Calculations on one H atom captured by the Ni monovacancy in AlNi3 (space group Pm-3m) with r2SCAN (remark: not checked against measurements; run without spin, though r2SCAN would give the crystal moments) yield a log10 of the vacancies per host atom needed to trap half of the H (100 °C) of -4.7, a log10 of the vacancies per host atom needed to trap half of the H (400 °C) of -3.0 and a log10 of the vacancies per host atom needed to trap half of the H (800 °C) of -2.3. With PBEsol on rescaled r2SCAN geometries, we obtain for one H atom captured by the Ti monovacancy in Si2Ti (space group Cmcm) (remark: not checked against measurements) a log10 of the vacancies per host atom needed to trap half of the H (100 °C) of -5.6, a log10 of the vacancies per host atom needed to trap half of the H (400 °C) of -3.1 and a log10 of the vacancies per host atom needed to trap half of the H (800 °C) of -1.9. With PBEsol on rescaled r2SCAN geometries, we obtain for one H atom captured by the Al monovacancy in AlTi (space group P4/mmm) (remark: not checked against measurements; run without spin, though r2SCAN would give the crystal moments) a log10 of the vacancies per host atom needed to trap half of the H (100 °C) of -8.8, a log10 of the vacancies per host atom needed to trap half of the H (400 °C) of -5.1 and a log10 of the vacancies per host atom needed to trap half of the H (800 °C) of -3.4. Calculations on H trapped at a vacancy in W (space group Pm-3n) (the lowest of the inequivalent W sites) with PBEsol on rescaled r2SCAN geometries (remark: not checked against measurements) yield a log10 of the vacancies per host atom needed to trap half of the H (100 °C) of -13.6, a log10 of the vacancies per host atom needed to trap half of the H (400 °C) of -7.5 and a log10 of the vacancies per host atom needed to trap half of the H (800 °C) of -4.8. Calculations on one H atom captured by the O monovacancy in O2Ru (space group P42/mnm) with r2SCAN (remark: not checked against measurements; run without spin, though r2SCAN would give the crystal moments) yield a log10 of the vacancies per host atom needed to trap half of the H (100 °C) of -16.8, a log10 of the vacancies per host atom needed to trap half of the H (400 °C) of -9.3 and a log10 of the vacancies per host atom needed to trap half of the H (800 °C) of -5.9. With RPBE on rescaled r2SCAN geometries, we obtain for one H atom captured by the N monovacancy in NTa (space group P-6m2) (remark: not checked against measurements) a log10 of the vacancies per host atom needed to trap half of the H (100 °C) of -10.1, a log10 of the vacancies per host atom needed to trap half of the H (400 °C) of -6.0 and a log10 of the vacancies per host atom needed to trap half of the H (800 °C) of -4.3. With RPBE on rescaled r2SCAN geometries, we obtain for one H atom captured by the Ti monovacancy in AlN2Ti (space group I41/amd) (remark: not checked against measurements; the lone vacancy reconstructs, with one Al atom moved from its own site to a site of Ti) a log10 of the vacancies per host atom needed to trap half of the H (100 °C) of -26.6, a log10 of the vacancies per host atom needed to trap half of the H (400 °C) of -14.6 and a log10 of the vacancies per host atom needed to trap half of the H (800 °C) of -9.0. With RPBE on rescaled r2SCAN geometries, we obtain for H trapped at a vacancy of C in TaC (space group Fm-3m) (remark: not checked against measurements) a log10 of the vacancies per host atom needed to trap half of the H (100 °C) of -28.7, a log10 of the vacancies per host atom needed to trap half of the H (400 °C) of -16.0 and a log10 of the vacancies per host atom needed to trap half of the H (800 °C) of -10.1. With r2SCAN, we obtain for one H atom captured by the Ir monovacancy in IrO2 (space group P42/mnm) (remark: not checked against measurements) a log10 of the vacancies per host atom needed to trap half of the H (100 °C) of -26.4, a log10 of the vacancies per host atom needed to trap half of the H (400 °C) of -15.0 and a log10 of the vacancies per host atom needed to trap half of the H (800 °C) of -9.7. With RPBE on rescaled r2SCAN geometries, we obtain for one H atom captured by the Rh monovacancy in RhSi (space group Pnma) (remark: not checked against measurements) a log10 of the vacancies per host atom needed to trap half of the H (100 °C) of -6.3, a log10 of the vacancies per host atom needed to trap half of the H (400 °C) of -3.5 and a log10 of the vacancies per host atom needed to trap half of the H (800 °C) of -2.2. Calculations on one H atom captured by the Nb monovacancy in CNb (space group Fm-3m) with RPBE on rescaled r2SCAN geometries (remark: not checked against measurements) yield a log10 of the vacancies per host atom needed to trap half of the H (100 °C) of -26.2, a log10 of the vacancies per host atom needed to trap half of the H (400 °C) of -14.8 and a log10 of the vacancies per host atom needed to trap half of the H (800 °C) of -9.5. With r2SCAN+rVV10 on rescaled r2SCAN geometries, we obtain for one H atom captured by the Mo monovacancy in MoN (space group Pnma) (remark: not checked against measurements) a log10 of the vacancies per host atom needed to trap half of the H (100 °C) of -21.6, a log10 of the vacancies per host atom needed to trap half of the H (400 °C) of -12.2 and a log10 of the vacancies per host atom needed to trap half of the H (800 °C) of -7.8.